Calculated properties

* GdN in Fm-3m: SevenNet-l3i5 (machine-learned potential) enthalpy of formation -1.61 eV/atom; vs measured: formation enthalpy = -331 kJ/mol, or -1.72 eV/atom (rock salt)
* rhombohedral Sb2Se3 in #166, 2D sheet, number of layers: 1: r2SCAN+D4 enthalpy of formation -0.23 eV/atom
* WHfO4 in #7: SCAN (remark: doubtful: it includes the strain energy of another functional's geometry) enthalpy of formation -2.76 eV/atom
* ordered Sc0.4In0.4Al0.2N in #44: AM05 (remark: doubtful: it includes the strain energy of another functional's geometry) enthalpy of formation -1.02 eV/atom
* Pb3C2Ge in #20: GGA-PBE enthalpy of formation 1.12 eV/atom
* ordered GeTe0.5Se0.5, 2D sheet: PET-OMAD-S (machine-learned potential) enthalpy of formation -0.08 eV/atom
* zinc-blende InP in F-43m: r²SCAN (remark: doubtful: it includes the strain energy of another functional's geometry) enthalpy of formation -0.39 eV/atom; vs measured: formation enthalpy = -88.7 kJ/mol (298 K)
* Zn2MgCd3O6 in #157: LDA (remark: doubtful: it includes the strain energy of another functional's geometry) enthalpy of formation -1.66 eV/atom
* Cs3BrI2 in Cmmm: PBE+D3(BJ) (remark: doubtful: it includes the strain energy of another functional's geometry) enthalpy of formation -2.09 eV/atom
* TiGeSi in C2/c: LDA (remark: doubtful: it includes the strain energy of another functional's geometry) enthalpy of formation -0.58 eV/atom
* TaNb3O10 in Pm: revPBE (remark: doubtful: it includes the strain energy of another functional's geometry) enthalpy of formation -2.59 eV/atom
* ReSTe in #186: GGA-PBE (remark: doubtful: it includes the strain energy of another functional's geometry) enthalpy of formation 0.00 eV/atom
* tetragonal HfSrO3 in #140: r²SCAN enthalpy of formation -3.75 eV/atom; vs measured: HfSrO3 (monoclinic): formation enthalpy = -1827 kJ/mol
* GaInO3 in R32: LAK (remark: doubtful: it includes the strain energy of another functional's geometry) enthalpy of formation -2.04 eV/atom
* Sr2ZrSnO6 in I4/m: MACE-MPA-0+D3(BJ) (machine-learned potential) enthalpy of formation -3.01 eV/atom
* rutile HfO2: r2SCAN+rVV10 enthalpy of formation -3.81 eV/atom; vs measured: HfO2 (phase not stated): formation enthalpy = -273.6 kcal/mol (298.15 K, combustion calorimetry)
* TiZr2GeO8 in #47: GGA-PBE enthalpy of formation -2.81 eV/atom
* AlCl3 in #12: r2SCAN+D4 enthalpy of formation -1.83 eV/atom; vs measured: formation enthalpy = -166.2 kcal/mol (298 K)
* ordered Ga0.8Al0.2P0.8As0.2 in #8: GGA-PBEsol enthalpy of formation -0.41 eV/atom
* ordered Al2.5Ga0.5N2P in #157: LDA enthalpy of formation -0.95 eV/atom
* TaMnSi4 in C2/m: GGA-PBE enthalpy of formation -0.33 eV/atom
* PtSnS4 in #12, 2D sheet, number of layers: 1: PBE+D3(BJ) enthalpy of formation -0.42 eV/atom
* PtPd3Ge2Si2 in #6: GGA-PBE enthalpy of formation -0.49 eV/atom
* BAl3P4 in #9: r2SCAN+D3(BJ) (remark: doubtful: it includes the strain energy of another functional's geometry) enthalpy of formation -0.51 eV/atom